Calculated properties

hybrid DFT (HSE06) predicts that LaAg2GeSi [I4mm] has a lowest optical phonon at the zone centre (negative if imaginary) of 87.61 cm⁻¹.
DFT (r2SCAN) gives VZn2Al [P4/mmm] (on the lattice of NbZn2Al) a lowest optical phonon at the zone centre (negative if imaginary) of 141.6 cm⁻¹.
DFT (r2SCAN) predicts that Cs3RbS2 [P-4m2] (at 1.5 GPa) has a lowest optical phonon at the zone centre (negative if imaginary) of 46.44 cm⁻¹, a mean electronic relative permittivity of 3.332, a long-wavelength refractive index (mean over directions) of 1.825 and a birefringence (extraordinary less ordinary index) of 0.000.
DFT (r2SCAN) predicts that trigonal tin germanide SnGe [P3m1] has a lowest optical phonon at the zone centre (negative if imaginary) of 37.25 cm⁻¹.
MACE-MPA-0 (machine-learned potential) predicts that trigonal Pb6S5Se [P-3m1] has a lowest optical phonon at the zone centre (negative if imaginary) of 15.67 cm⁻¹.
DFT (r2SCAN) gives cubic intermetallic ZrV4Hf [F-43m] (keeping the ZrV4W lattice) a lowest optical phonon at the zone centre (negative if imaginary) of 99.94 cm⁻¹.
PET-OMat-S (machine-learned potential) predicts that Lu3HfPd4 [Cm] (+0.8% uniaxial strain along [001]) has a lowest optical phonon at the zone centre (negative if imaginary) of 48.64 cm⁻¹.
DFT-LDA gives tetragonal ThNBr [P4/nmm] (-1.5% biaxial strain in (001), no Poisson relaxation) (remark: doubtful: it relaxed to a cell whose proportions differ from the given one's by over 8%) a lowest optical phonon at the zone centre (negative if imaginary) of 94.78 cm⁻¹.
MACE-MPA-0+D3(BJ) (machine-learned potential) predicts that Ba2HfZrO6 [Fm-3m] (-1% biaxial strain in the (001) plane) has a lowest optical phonon at the zone centre (negative if imaginary) of -58.17 cm⁻¹.
DFT (PBEsol) predicts that cubic intermetallic GdNi4In [F-43m] has a lowest optical phonon at the zone centre (negative if imaginary) of 116.5 cm⁻¹.
hybrid DFT (HSE06) gives cubic intermetallic HfNbV4 [F-43m] a lowest optical phonon at the zone centre (negative if imaginary) of 95.20 cm⁻¹.
hybrid DFT (HSE06) predicts that zinc-blende CdSe (-2% equibiaxial strain in (110)) has a lowest optical phonon at the zone centre (negative if imaginary) of 166.7 cm⁻¹.
PET-OMat-S (machine-learned potential) gives cubic intermetallic ScHfAu2 [Fm-3m] a lowest optical phonon at the zone centre (negative if imaginary) of 37.81 cm⁻¹.
SevenNet-0 (machine-learned potential) gives TaHfC2 [R3m] a lowest optical phonon at the zone centre (negative if imaginary) of 105.5 cm⁻¹.
PET-OMat-S (machine-learned potential) gives orthorhombic intermetallic Sc3NiCu2 [Cmmm] (-3% equibiaxial strain in (001)) a lowest optical phonon at the zone centre (negative if imaginary) of 58.89 cm⁻¹.
PET-OMat-S (machine-learned potential) gives orthorhombic intermetallic V3Cu [Cmmm] (at a pressure of 20 GPa) a lowest optical phonon at the zone centre (negative if imaginary) of 104.1 cm⁻¹.
DFT (PBEsol) gives TiRh2Ge2 [I4/mmm] (+3% biaxial strain in the (001) plane) a lowest optical phonon at the zone centre (negative if imaginary) of 47.17 cm⁻¹.
DFT (PBEsol) gives orthorhombic barium tin sulfide Ba3SnS4 [Pmm2] (at a pressure of 8 GPa) a lowest optical phonon at the zone centre (negative if imaginary) of 22.66 cm⁻¹, a mean electronic relative permittivity of 8.382 and a long-wavelength refractive index (mean over directions) of 2.895.
PET-MAD-S 1.6 (machine-learned potential) gives monoclinic In2AlGaP2Sb2 [Cm] (-0.8% equibiaxial strain in (010)) a lowest optical phonon at the zone centre (negative if imaginary) of 44.14 cm⁻¹.
DFT (PBEsol) predicts that Sc6N3S2O [C2/m] has a lowest optical phonon at the zone centre (negative if imaginary) of 149.3 cm⁻¹.
DFT (r2SCAN) gives orthorhombic intermetallic Hg3Zn2Al [Cmmm] a lowest optical phonon at the zone centre (negative if imaginary) of 21.77 cm⁻¹.
DFT (PBEsol) gives rhombohedral Cs2MgC2O6 [R-3m] a lowest optical phonon at the zone centre (negative if imaginary) of 49.51 cm⁻¹, a mean electronic relative permittivity of 2.759, a long-wavelength refractive index (mean over directions) of 1.661 and a birefringence (extraordinary less ordinary index) of -0.161.
DFT (PBEsol) predicts that monoclinic barium bismuth selenide BaBiSe3 [C2/m] has a lowest optical phonon at the zone centre (negative if imaginary) of 36.09 cm⁻¹.
DFT (r2SCAN) predicts that orthorhombic titanium selenide TiSe2 [Pbcn] has a lowest optical phonon at the zone centre (negative if imaginary) of 66.72 cm⁻¹.